First-principles data

1. TlNiGaF₆(112̄0) (P312, no. 149), d_slab = 10.4 Å: SOGGA ionization potential 6.09 eV
2. NaBi₃O₄Br₂(110) (Amm2, no. 38), d_slab = 3.9 Å: PBEsol ionization potential 5.62 eV